{"formula": "Ca2IrH5", "sg": "I4mm", "xc": "SCAN", "remark": "doubtful: it includes the strain energy of another functional's geometry", "formation energy [eV/atom]": -0.7}
{"formula": "tetragonal Ti₃Mo₂", "sg": "I4/mmm", "xc": "LDA", "formation energy [eV/atom]": -0.1}
{"formula": "monoclinic GaAl₂BN₄", "sg": "Pm", "xc": "HSE", "volume [Å³/atom]": 9}
{"formula": "cubic Rb₂NaCaF₆", "sg": "Fm3̄m", "case": "at 12 GPa", "xc": "HISS", "lowest optical phonon at the zone centre (negative if imaginary) [cm⁻¹]": -64.17}
{"formula": "CdAg", "sg": "R-3m", "xc": "r2SCAN+D3(BJ)-ATM+SOC", "density of states within about 0.2 eV of the Fermi level [states/eV per atom]": 0.269}
{"formula": "orthorhombic ordered Hg₀.₅Mg₀.₅S₀.₇₅Se₀.₂₅", "sg": "Pmm2", "case": "cell parameters taken from Cd₂Mg₂S₃Se", "xc": "HISS+SOC", "calculated smallest direct gap [eV]": 2.169}
{"formula": "rhombohedral BeZn₄S₃Te₂", "sg": "R3m", "case": "+2% (101̄0) biaxial strain", "xc": "r²SCAN", "volume [Å³/atom]": 23}
{"formula": "cubic Cs₂KLuCl₆", "sg": "Fm3̄m", "xc": "LDA", "remark": "doubtful: it includes the strain energy of another functional's geometry", "formation energy [eV/atom]": -2.3}
{"formula": "orthorhombic Ag₂O₃", "sg": "Fdd2", "case": "uniaxial strain ∥ [001]: +3%, transverse dimensions constant", "xc": "SevenNet-l3i5+D3(BJ) (machine-learned potential)", "energy relative to the unstrained cell [meV/atom]": 2.800, "uniaxial stress, positive in tension [GPa]": 2.233}
{"formula": "tetragonal CaHfGa", "sg": "P4/nmm", "xc": "vdW-DF3-opt2", "formation energy [eV/atom]": -0.3}
{"formula": "monoclinic WPtS₃Se", "sg": "Cm", "xc": "r2SCAN+rVV10", "formation energy [eV/atom]": -0.4}
{"formula": "monoclinic CaZnP", "sg": "C2/m", "case": "+2% uniaxial deformation along [010]", "xc": "HSE", "longest distance from Ca to its first shell of neighbours [Å]": 3.262, "mean transverse strain [%]": -0.564}
{"formula": "CdZn2Se3", "sg": "P3m1", "xc": "r²SCAN", "lowest optical phonon at the zone centre (negative if imaginary) [cm⁻¹]": 25.59, "mean lattice thermal conductivity at 300 K [W/(m K)]": 5.829, "lattice thermal conductivity across the c axis at 300 K [W/(m K)]": 6.498, "mean lattice thermal conductivity at 300 K with a single isotope of each element [W/(m K)]": 6.026}
{"formula": "orthorhombic La₃Y₃Mg₂InAl₃", "sg": "Imm2", "xc": "GGA-PBEsol", "density of states within about 0.4 eV of the Fermi level [states/eV per atom]": 0.670, "shear modulus (Hill average) [GPa]": 33.54, "Young's modulus (Hill average) [GPa]": 83.29, "highest zone-centre vibration of the computed cell [cm⁻¹]": 229.8, "energy of mixing from LaYInAl and LaYMgAl in the F-43m structure [meV/atom]": -2.794, "Poisson's ratio (Hill average)": 0.242}
{"formula": "monoclinic ordered Zr₀.₂₅Ti₀.₇₅Si", "sg": "Cm", "case": "-2% uniaxial deformation along [100]", "xc": "GGA-PBEsol", "density of states within about 0.2 eV of the Fermi level [states/eV per atom]": 0.393, "energy relative to the unstrained cell [meV/atom]": 3.279, "uniaxial stress, positive in tension [GPa]": -3.320}
{"formula": "orthorhombic ordered Sn₀.₂₅Si₀.₇₅", "sg": "Cmcm", "xc": "AM05", "density of states within about 0.2 eV of the Fermi level [states/eV per atom]": 0.142}